Relaxed structures from a DFT study of Co on Mo's site beside O on S's site in free-standing monolayer 2H-MoS2

They can include metastable forms and reference structures, such as a clean host or a free molecule. Learned potentials proposed many of the starting structures, and made any amorphous part.

A slab (CoMo35OS71, charge -2, net moment 3 μB), relaxed in HSE06:
108
Lattice="18.902 0 0 -9.451 16.3696 0 0 0 19" pbc="T T F"
S 6.265 12.694 7.949
S 9.451 12.684 7.947
S -7.839 15.398 7.891
S 7.839 15.399 7.889
S 0.001 1.798 7.971
S 6.281 1.827 8.013
S 9.451 1.823 8.018
S 12.621 1.827 8.013
S 3.09 1.861 8.003
S 15.809 1.862 8
S 4.716 4.549 8.013
S 7.871 4.54 8.021
S 11.031 4.54 8.021
S 14.185 4.55 8.014
S -1.576 4.563 8.005
S 1.575 4.564 8.005
S -3.145 7.28 8.004
S 0 7.299 7.995
S 3.145 7.28 8.004
S 6.293 7.262 8.011
S 9.451 7.258 8.012
S 12.609 7.262 8.011
S -4.711 9.991 7.995
S -1.571 10.011 7.997
S 1.571 10.011 7.997
S 4.711 9.991 7.994
S 7.865 9.977 7.989
S 11.037 9.977 7.989
S -6.265 12.694 7.95
S -3.136 12.729 7.989
S 0 12.738 7.997
S 3.136 12.729 7.989
S -4.708 15.457 7.964
S -1.572 15.467 8.003
S 1.573 15.467 8.002
S 4.711 15.459 7.965
Co 9.448 16.02 9.288
Mo 3.167 0.002 9.49
Mo 15.739 0.007 9.49
Mo -1.482 2.763 9.548
Mo 1.475 2.767 9.549
Mo 0 5.494 9.547
Mo -1.572 8.2 9.55
Mo 1.572 8.2 9.55
Mo -6.286 10.904 9.531
Mo -3.145 10.915 9.543
Mo 0 10.922 9.546
Mo 3.145 10.915 9.542
Mo 6.286 10.904 9.53
Mo 9.451 10.892 9.519
Mo -4.723 13.635 9.519
Mo -1.573 13.644 9.544
Mo 1.574 13.645 9.544
Mo 4.724 13.635 9.519
Mo 7.851 13.583 9.467
Mo 11.05 13.583 9.468
Mo -3.159 16.364 9.543
Mo 3.16 16.365 9.542
Mo 9.451 0 9.556
Mo 4.691 2.733 9.554
Mo 7.865 2.723 9.564
Mo 11.036 2.723 9.564
Mo 14.21 2.734 9.554
Mo 9.451 5.447 9.565
Mo -3.146 5.472 9.557
Mo 3.146 5.472 9.557
Mo 6.292 5.45 9.563
Mo 12.609 5.451 9.564
Mo -4.718 8.185 9.553
Mo 4.718 8.185 9.553
Mo 7.871 8.174 9.55
Mo 11.031 8.174 9.551
O 0.001 2.114 10.642
S -7.99 15.522 10.9
S 7.992 15.52 10.9
S 9.45 12.733 11.029
S 3.06 1.803 11.07
S 6.269 1.81 11.097
S 9.451 1.814 11.107
S 12.632 1.81 11.097
S 15.839 1.803 11.072
S 4.706 4.542 11.106
S 7.869 4.54 11.111
S 11.033 4.54 11.111
S 14.195 4.542 11.106
S -1.558 4.573 11.108
S 1.557 4.575 11.108
S -3.143 7.286 11.104
S 0 7.299 11.1
S 3.143 7.287 11.103
S 6.294 7.275 11.102
S 9.451 7.275 11.101
S 12.608 7.275 11.103
S -4.722 10.01 11.092
S -1.574 10.017 11.096
S 1.575 10.017 11.095
S 4.722 10.01 11.091
S 7.873 10.007 11.078
S 11.028 10.007 11.079
S -6.308 12.739 11.065
S -3.158 12.738 11.082
S 0 12.74 11.094
S 3.159 12.739 11.082
S 6.308 12.739 11.065
S -4.756 15.454 11.069
S -1.585 15.46 11.095
S 1.586 15.46 11.095
S 4.759 15.456 11.067

A slab (CoMo35OS71, charge -2, net moment 3 μB), relaxed in HSE06:
108
Lattice="18.902 0 0 -9.451 16.3696 0 0 0 19" pbc="T T F"
S 0.008 1.911 7.833
S 3.118 1.816 8.039
S 15.776 1.824 8.027
S -1.588 4.577 8.009
S 1.589 4.594 8.002
S -0.001 7.309 8.033
S -7.824 15.435 8.023
S -4.692 15.443 8.043
S 4.699 15.45 8.041
S 7.821 15.421 8.004
S 6.291 1.822 8.063
S 9.451 1.822 8.073
S 12.609 1.823 8.062
S 4.727 4.55 8.054
S 7.876 4.546 8.074
S 11.027 4.547 8.074
S 14.175 4.551 8.054
S -3.152 7.286 8.053
S 3.154 7.29 8.053
S 6.301 7.275 8.071
S 9.452 7.274 8.076
S 12.602 7.275 8.072
S -4.719 10 8.065
S -1.573 10.013 8.058
S 1.574 10.014 8.057
S 4.719 10.001 8.063
S 7.874 10 8.07
S 11.03 10.001 8.071
S -6.283 12.714 8.054
S -3.137 12.725 8.061
S 0.001 12.734 8.062
S 3.139 12.728 8.059
S 6.281 12.711 8.05
S 9.45 12.73 8.053
S -1.567 15.459 8.064
S 1.569 15.46 8.063
Co 18.841 0.045 9.478
Mo -1.497 2.747 9.508
Mo 1.489 2.777 9.509
Mo 9.453 0 9.615
Mo 4.697 2.732 9.594
Mo 7.868 2.727 9.617
Mo 11.034 2.727 9.616
Mo 14.204 2.731 9.593
Mo -3.145 5.463 9.59
Mo 0.001 5.482 9.559
Mo 3.147 5.467 9.59
Mo 6.293 5.454 9.614
Mo 9.451 5.454 9.622
Mo 12.608 5.454 9.614
Mo -4.718 8.184 9.613
Mo -1.572 8.192 9.598
Mo 1.572 8.194 9.598
Mo 4.719 8.186 9.612
Mo 7.874 8.183 9.62
Mo 11.029 8.184 9.62
Mo -6.287 10.907 9.613
Mo -3.143 10.911 9.611
Mo 0.001 10.916 9.609
Mo 3.145 10.913 9.61
Mo 6.287 10.907 9.611
Mo 9.451 10.915 9.61
Mo -7.864 13.619 9.589
Mo -4.708 13.634 9.603
Mo -1.569 13.639 9.612
Mo 1.572 13.641 9.611
Mo 4.713 13.636 9.6
Mo 7.858 13.62 9.585
Mo -6.274 16.339 9.573
Mo -3.144 16.366 9.606
Mo 3.147 16.367 9.603
Mo 6.287 16.355 9.565
O 0.015 1.933 10.524
S 3.049 1.812 11.09
S 12.633 1.819 11.149
S 15.848 1.814 11.095
S -1.543 4.523 11.108
S 1.543 4.54 11.114
S 4.701 4.539 11.147
S 14.201 4.539 11.146
S 0 7.272 11.136
S 3.138 7.272 11.15
S 6.294 12.733 11.149
S 9.448 12.755 11.14
S -7.877 15.497 11.089
S -4.72 15.457 11.145
S 4.732 15.465 11.137
S 7.879 15.486 11.09
S 6.269 1.82 11.15
S 9.451 1.819 11.161
S 7.868 4.544 11.164
S 11.035 4.544 11.164
S -3.136 7.268 11.15
S 6.292 7.273 11.162
S 9.451 7.276 11.167
S 12.61 7.273 11.162
S -4.716 10.001 11.162
S -1.57 10.001 11.155
S 1.572 10.002 11.155
S 4.717 10.003 11.161
S 7.873 10.01 11.159
S 11.029 10.011 11.16
S -6.296 12.734 11.151
S -3.144 12.729 11.159
S 0.002 12.731 11.16
S 3.148 12.733 11.156
S -1.575 15.461 11.159
S 1.58 15.461 11.158

A slab (CoMo35OS71, net moment 1 μB), relaxed in HSE06:
108
Lattice="18.902 0 0 -9.451 16.3696 0 0 0 19" pbc="T T F"
S -6.247 12.677 7.942
S 9.451 12.693 7.927
S -7.782 15.368 7.858
S 7.887 15.451 7.917
S 3.054 1.844 8.036
S 6.264 1.832 8.023
S 9.441 1.829 8.026
S 12.611 1.84 8.026
S 15.791 1.873 8.032
S -1.579 4.545 8.035
S 1.556 4.527 8.039
S 4.705 4.534 8.025
S 7.861 4.539 8.026
S 11.02 4.543 8.027
S 14.174 4.553 8.027
S -3.147 7.272 8.011
S 0 7.285 8.007
S 3.144 7.268 8.013
S 6.289 7.258 8.013
S 9.443 7.257 8.011
S 12.602 7.261 8.013
S -4.708 9.982 7.991
S -1.566 10.005 8
S 1.579 10.009 8.001
S 4.722 9.997 7.996
S 7.866 9.981 7.984
S 11.033 9.974 7.98
S -3.126 12.727 7.985
S 0.008 12.742 8
S 3.15 12.74 7.993
S 6.287 12.722 7.958
S -4.705 15.46 7.978
S -1.572 15.474 8.009
S 1.576 15.478 8.009
S 4.724 15.479 7.979
S -0.025 1.683 8.077
Co 9.566 16.01 9.247
Mo -7.838 13.6 9.447
Mo 15.754 0.029 9.514
Mo 11.023 8.177 9.55
Mo -6.292 10.895 9.524
Mo -3.144 10.914 9.541
Mo 0.006 10.923 9.548
Mo 3.157 10.922 9.543
Mo 6.306 10.919 9.529
Mo 9.453 10.903 9.51
Mo -4.716 13.627 9.517
Mo -1.571 13.646 9.546
Mo 7.882 13.647 9.464
Mo 1.583 13.653 9.548
Mo 4.741 13.653 9.524
Mo -6.32 16.334 9.502
Mo 6.288 0.003 9.551
Mo 9.45 0.006 9.563
Mo 12.613 0.01 9.552
Mo 1.428 2.748 9.617
Mo 4.674 2.722 9.574
Mo 7.853 2.725 9.574
Mo 11.024 2.73 9.575
Mo 14.193 2.744 9.579
Mo -1.514 2.768 9.61
Mo 6.284 5.448 9.571
Mo -3.158 5.469 9.574
Mo -0.006 5.485 9.572
Mo 3.142 5.454 9.571
Mo 9.441 5.45 9.571
Mo 12.597 5.455 9.573
Mo -4.723 8.182 9.555
Mo -1.573 8.195 9.556
Mo 1.574 8.195 9.556
Mo 4.722 8.186 9.555
Mo 7.869 8.178 9.551
O -0.02 2.152 10.735
S -7.953 15.474 10.91
S 8.032 15.582 10.893
S 9.462 12.752 11.018
S 3.045 1.784 11.104
S 6.261 1.81 11.114
S 9.44 1.818 11.118
S 12.612 1.817 11.116
S 15.802 1.813 11.118
S 4.702 4.536 11.121
S 7.861 4.543 11.12
S 11.019 4.547 11.122
S -1.574 4.593 11.142
S 1.551 4.58 11.137
S 14.177 4.557 11.126
S -3.15 7.292 11.111
S 0 7.304 11.112
S 3.147 7.285 11.108
S 6.294 7.279 11.107
S 9.444 7.28 11.105
S 12.597 7.283 11.108
S -4.725 10.009 11.089
S -1.572 10.018 11.096
S 1.583 10.02 11.097
S 4.736 10.02 11.089
S 7.882 10.016 11.077
S 11.021 10.012 11.076
S -6.304 12.728 11.053
S -3.153 12.735 11.084
S 0.007 12.742 11.095
S 3.172 12.747 11.084
S 6.339 12.766 11.056
S -4.753 15.444 11.066
S -1.585 15.461 11.1
S 1.587 15.466 11.102
S 4.762 15.464 11.077

A slab (CoMo35OS71, charge +1), relaxed in rev-vdW-DF2:
108
Lattice="19.0201 0 0 -9.5101 16.4719 0 0 0 19" pbc="T T F"
S 7.918 10.033 7.945
S 11.102 10.033 7.946
S -6.319 12.783 7.916
S 6.319 12.782 7.915
S 9.51 12.756 7.887
S -7.917 15.513 7.861
S 7.917 15.512 7.861
S -4.764 15.572 7.949
S 4.765 15.572 7.948
S -0.001 1.704 8.027
S 6.315 1.847 7.988
S 9.51 1.84 7.99
S 12.705 1.847 7.987
S 3.099 1.867 7.998
S 15.92 1.867 7.996
S -1.578 4.558 8.003
S 1.578 4.557 8.004
S 4.747 4.566 7.989
S 7.921 4.566 7.99
S 11.099 4.566 7.99
S 14.273 4.566 7.989
S -3.168 7.313 7.975
S 0 7.328 7.969
S 3.167 7.313 7.974
S 6.335 7.301 7.976
S 9.51 7.297 7.974
S 12.685 7.301 7.976
S -4.75 10.053 7.958
S -1.585 10.071 7.965
S 1.584 10.071 7.965
S 4.75 10.053 7.958
S -3.165 12.817 7.954
S 0 12.825 7.966
S 3.165 12.817 7.953
S -1.59 15.575 7.975
S 1.589 15.575 7.975
Co 9.509 16.202 9.215
Mo 7.931 13.709 9.442
Mo 11.089 13.709 9.443
Mo 6.318 0.011 9.537
Mo 9.51 0.008 9.548
Mo 12.702 0.011 9.536
Mo -4.755 8.233 9.539
Mo -1.585 8.243 9.539
Mo 1.585 8.243 9.539
Mo 4.755 8.233 9.539
Mo 7.924 8.223 9.535
Mo 11.096 8.223 9.536
Mo -3.176 10.988 9.526
Mo 0 10.992 9.532
Mo 3.175 10.988 9.526
Mo 6.346 10.975 9.511
Mo 9.51 10.963 9.497
Mo 12.674 10.975 9.512
Mo -4.77 13.728 9.506
Mo -1.591 13.737 9.532
Mo 1.591 13.737 9.532
Mo 4.77 13.728 9.505
Mo -6.385 16.468 9.498
Mo 6.386 16.468 9.497
Mo 4.717 2.744 9.564
Mo 7.914 2.742 9.56
Mo 11.106 2.742 9.559
Mo 14.303 2.743 9.563
Mo -1.479 2.763 9.602
Mo 1.476 2.763 9.606
Mo -3.171 5.491 9.555
Mo 0 5.514 9.554
Mo 3.172 5.491 9.554
Mo 6.334 5.481 9.557
Mo 9.51 5.48 9.556
Mo 12.686 5.481 9.557
O 0 2.184 10.764
S -8.074 15.633 10.907
S 8.075 15.632 10.906
S 9.51 12.819 11.032
S 3.086 1.813 11.126
S 6.313 1.824 11.123
S 9.51 1.828 11.124
S 12.707 1.824 11.123
S 15.934 1.813 11.124
S -1.574 4.611 11.139
S 1.575 4.613 11.139
S 4.744 4.572 11.13
S 7.921 4.571 11.128
S 11.099 4.571 11.127
S 14.277 4.571 11.129
S -3.169 7.332 11.113
S 0 7.347 11.116
S 3.169 7.332 11.113
S 6.339 7.322 11.113
S 9.51 7.32 11.112
S 12.682 7.322 11.113
S -4.764 10.076 11.094
S -1.59 10.082 11.1
S 1.59 10.082 11.099
S 4.764 10.076 11.093
S 7.93 10.069 11.084
S 11.09 10.069 11.085
S -6.372 12.829 11.06
S -3.189 12.823 11.089
S 0 12.824 11.099
S 3.189 12.823 11.088
S 6.372 12.828 11.06
S -4.803 15.554 11.074
S -1.601 15.562 11.106
S 1.601 15.562 11.105
S 4.804 15.554 11.073

A slab (CoMo35OS71, net moment 1 μB), relaxed in rev-vdW-DF2:
108
Lattice="19.0201 0 0 -9.5101 16.4719 0 0 0 19" pbc="T T F"
S 7.849 15.471 7.841
S -6.327 12.799 7.932
S 6.292 12.761 7.916
S 9.51 12.768 7.901
S -7.938 15.543 7.894
S 6.327 1.85 8.002
S 9.518 1.839 8.002
S 12.714 1.843 8
S 3.13 1.884 8.005
S 15.938 1.858 8.012
S -1.564 4.54 8.023
S 1.585 4.559 8.016
S 4.755 4.578 8.003
S 7.929 4.569 8.003
S 11.108 4.566 8.003
S 14.284 4.562 8.003
S -3.163 7.308 7.99
S 0 7.323 7.984
S 3.165 7.313 7.986
S 6.338 7.304 7.988
S 9.516 7.3 7.987
S 12.691 7.301 7.989
S 4.739 10.045 7.966
S 7.918 10.035 7.955
S 11.104 10.04 7.958
S -4.752 10.057 7.972
S -1.588 10.069 7.977
S 1.576 10.066 7.975
S -3.171 12.82 7.967
S -0.008 12.821 7.975
S 3.149 12.808 7.959
S -4.763 15.579 7.956
S -1.589 15.574 7.985
S 1.583 15.571 7.984
S 4.744 15.561 7.955
S 0.024 1.65 8.07
Co 9.41 16.112 9.231
Mo 7.893 13.691 9.443
Mo 3.159 0.035 9.513
Mo 6.323 0.008 9.548
Mo 12.695 0.003 9.546
Mo 4.752 8.232 9.549
Mo 7.927 8.227 9.545
Mo 11.101 8.227 9.546
Mo -3.177 10.989 9.538
Mo -0.006 10.99 9.543
Mo 3.166 10.982 9.534
Mo 6.334 10.965 9.518
Mo 9.507 10.968 9.504
Mo 12.673 10.986 9.523
Mo -4.774 13.737 9.518
Mo -1.594 13.737 9.543
Mo 1.583 13.732 9.541
Mo 4.751 13.715 9.511
Mo 11.087 13.73 9.459
Mo 6.367 16.449 9.5
Mo 9.51 0.005 9.559
Mo -1.444 2.745 9.624
Mo 7.925 2.744 9.572
Mo 11.115 2.74 9.571
Mo 14.313 2.739 9.573
Mo 1.521 2.767 9.614
Mo 4.736 2.758 9.576
Mo -3.162 5.485 9.568
Mo 0.007 5.511 9.571
Mo 3.175 5.499 9.569
Mo 6.342 5.488 9.569
Mo 9.518 5.483 9.567
Mo 12.695 5.48 9.569
Mo -4.751 8.234 9.551
Mo -1.584 8.243 9.552
Mo 1.583 8.242 9.551
O 0.023 2.15 10.763
S 8.025 15.58 10.919
S -8.094 15.674 10.902
S 9.5 12.829 11.034
S 3.12 1.823 11.141
S 6.327 1.826 11.133
S 9.519 1.826 11.135
S 12.716 1.82 11.131
S 15.945 1.794 11.128
S 4.753 4.583 11.143
S 7.93 4.574 11.138
S 11.108 4.57 11.138
S 14.286 4.565 11.14
S -3.166 7.328 11.124
S 0 7.345 11.129
S 3.169 7.335 11.126
S 6.342 7.328 11.123
S 9.515 7.324 11.121
S 12.686 7.323 11.124
S -4.766 10.081 11.104
S -1.593 10.081 11.111
S 1.583 10.079 11.11
S 4.756 10.072 11.103
S 7.929 10.073 11.091
S 11.088 10.077 11.093
S -6.379 12.844 11.072
S -3.193 12.826 11.098
S -0.006 12.821 11.109
S 3.176 12.815 11.097
S 6.349 12.812 11.068
S 4.79 15.542 11.081
S -4.799 15.56 11.092
S -1.6 15.561 11.117
S 1.596 15.557 11.115
S -1.563 4.601 11.155
S 1.585 4.613 11.159

A slab (CoMo35OS71, charge -1, net moment 2 μB), relaxed in rev-vdW-DF2:
108
Lattice="19.0201 0 0 -9.5101 16.4719 0 0 0 19" pbc="T T F"
S 7.916 10.045 7.948
S 11.104 10.045 7.949
S -6.302 12.782 7.912
S 6.302 12.781 7.911
S 9.51 12.781 7.891
S -7.876 15.514 7.855
S 7.876 15.513 7.853
S -4.735 15.564 7.935
S 4.735 15.564 7.933
S 6.321 1.844 7.992
S 9.51 1.838 7.993
S 12.698 1.844 7.99
S 3.112 1.879 7.995
S 15.908 1.878 7.993
S -1.571 4.544 8.01
S 1.572 4.543 8.012
S 4.745 4.574 7.995
S 7.92 4.57 7.996
S 11.1 4.57 7.995
S 14.275 4.574 7.994
S -3.162 7.311 7.98
S 0 7.32 7.978
S 3.162 7.31 7.981
S 6.333 7.307 7.981
S 9.51 7.305 7.979
S 12.687 7.307 7.981
S -4.743 10.052 7.961
S -1.58 10.064 7.968
S 1.58 10.064 7.968
S 4.742 10.051 7.961
S -3.155 12.81 7.955
S 0 12.816 7.966
S 3.154 12.809 7.954
S -1.581 15.567 7.974
S 1.581 15.567 7.973
S -0.001 1.621 8.052
Co 9.509 16.07 9.209
Mo -7.9 13.716 9.437
Mo 7.9 13.715 9.436
Mo 3.188 0.01 9.489
Mo 9.51 0.001 9.549
Mo 15.832 0.01 9.488
Mo -4.749 8.234 9.542
Mo -1.582 8.242 9.544
Mo 1.582 8.242 9.545
Mo 4.749 8.234 9.543
Mo 7.922 8.233 9.537
Mo 11.098 8.233 9.537
Mo -6.335 10.98 9.512
Mo -3.167 10.984 9.529
Mo 0 10.987 9.535
Mo 3.167 10.984 9.528
Mo 6.335 10.98 9.511
Mo 9.51 10.978 9.493
Mo -4.754 13.726 9.504
Mo -1.584 13.73 9.533
Mo 1.584 13.731 9.533
Mo 4.754 13.726 9.503
Mo -3.178 16.47 9.537
Mo 3.178 16.47 9.536
Mo -1.492 2.746 9.6
Mo 1.49 2.746 9.603
Mo 4.727 2.75 9.563
Mo 7.917 2.742 9.562
Mo 11.103 2.742 9.56
Mo 14.292 2.749 9.56
Mo -3.163 5.492 9.559
Mo 0 5.507 9.563
Mo 3.163 5.492 9.56
Mo 6.334 5.488 9.56
Mo 9.51 5.486 9.558
Mo 12.687 5.488 9.559
O -0.001 2.117 10.733
S -8.055 15.643 10.884
S 8.055 15.643 10.883
S 9.51 12.844 11.016
S 3.105 1.806 11.116
S 6.319 1.82 11.12
S 9.511 1.825 11.124
S 12.702 1.82 11.118
S 15.914 1.806 11.114
S -1.571 4.594 11.146
S 1.571 4.595 11.147
S 4.743 4.574 11.13
S 7.921 4.574 11.127
S 11.1 4.573 11.126
S 14.278 4.574 11.128
S -3.166 7.329 11.117
S 0 7.341 11.12
S 3.165 7.329 11.118
S 6.338 7.329 11.114
S 9.51 7.329 11.111
S 12.682 7.329 11.113
S -4.759 10.078 11.095
S -1.587 10.078 11.104
S 1.587 10.078 11.104
S 4.759 10.078 11.095
S 7.931 10.084 11.08
S 11.089 10.084 11.08
S -6.36 12.834 11.059
S -3.181 12.818 11.089
S 0 12.817 11.102
S 3.181 12.818 11.088
S 6.36 12.835 11.059
S -4.782 15.547 11.083
S 4.783 15.547 11.081
S -1.594 15.555 11.108
S 1.594 15.555 11.107

A slab (CoMo35OS71, charge -2, net moment 5 μB), relaxed in rev-vdW-DF2:
108
Lattice="19.0201 0 0 -9.5101 16.4719 0 0 0 19" pbc="T T F"
S 0 1.854 7.828
S 3.15 1.841 7.995
S 6.332 1.832 8.03
S 9.51 1.831 8.039
S 12.688 1.831 8.029
S 15.87 1.841 7.994
S -1.592 4.582 7.982
S 1.593 4.581 7.983
S 4.755 4.578 8.022
S 7.924 4.575 8.041
S 11.096 4.575 8.04
S 14.265 4.578 8.022
S -3.17 7.324 8.02
S 0 7.337 8.003
S 3.17 7.324 8.02
S 6.339 7.322 8.037
S 9.51 7.322 8.043
S 12.681 7.322 8.037
S -4.751 10.065 8.03
S -1.584 10.07 8.023
S 1.584 10.07 8.023
S 4.751 10.065 8.03
S 7.923 10.068 8.036
S 11.097 10.068 8.036
S -6.328 12.805 8.015
S -3.162 12.808 8.026
S 0 12.812 8.027
S 3.162 12.808 8.025
S 6.328 12.805 8.015
S 9.51 12.818 8.021
S -7.923 15.546 7.996
S -4.744 15.549 8.006
S 4.745 15.549 8.005
S 7.924 15.546 7.996
S -1.582 15.556 8.029
S 1.582 15.556 8.028
Co 0 0.08 9.48
Mo -1.51 2.737 9.506
Mo 1.51 2.737 9.507
Mo 0 5.494 9.55
Mo 3.177 0.002 9.554
Mo 15.843 0.002 9.554
Mo 4.728 2.747 9.582
Mo 7.917 2.742 9.603
Mo 11.103 2.742 9.603
Mo 14.292 2.747 9.581
Mo -3.16 5.489 9.578
Mo 3.16 5.489 9.579
Mo 6.333 5.49 9.601
Mo 9.51 5.49 9.608
Mo 12.687 5.49 9.6
Mo -4.747 8.235 9.598
Mo -1.581 8.236 9.584
Mo 1.581 8.236 9.585
Mo 4.747 8.235 9.598
Mo 7.922 8.239 9.605
Mo 11.098 8.239 9.605
Mo -6.33 10.984 9.597
Mo -3.164 10.98 9.595
Mo 0 10.981 9.593
Mo 3.164 10.98 9.595
Mo 6.33 10.984 9.597
Mo 9.51 10.989 9.596
Mo -7.911 13.72 9.575
Mo -4.749 13.725 9.586
Mo -1.582 13.725 9.595
Mo 1.583 13.725 9.595
Mo 4.749 13.725 9.586
Mo 7.911 13.719 9.575
Mo -3.174 16.466 9.59
Mo 0 16.469 9.6
Mo 3.173 16.466 9.589
O -0.001 1.893 10.555
S 3.08 1.828 11.112
S 15.939 1.828 11.111
S -1.552 4.535 11.118
S 1.552 4.535 11.118
S 0 7.305 11.141
S 9.51 12.843 11.146
S -7.977 15.613 11.08
S -4.775 15.563 11.147
S 4.775 15.563 11.146
S 7.976 15.613 11.08
S 6.31 1.827 11.156
S 9.51 1.827 11.167
S 12.711 1.827 11.156
S 4.731 4.568 11.154
S 7.917 4.572 11.17
S 11.104 4.572 11.17
S 14.289 4.568 11.154
S -3.155 7.309 11.156
S 3.155 7.309 11.156
S 6.331 7.321 11.168
S 9.51 7.324 11.172
S 12.689 7.321 11.168
S -4.748 10.067 11.165
S -1.581 10.061 11.159
S 1.581 10.061 11.159
S 4.748 10.067 11.164
S 7.923 10.079 11.165
S 11.097 10.078 11.165
S -6.339 12.825 11.158
S -3.17 12.813 11.16
S 0 12.809 11.163
S 3.17 12.813 11.16
S 6.338 12.825 11.158
S -1.591 15.556 11.162
S 1.592 15.556 11.162
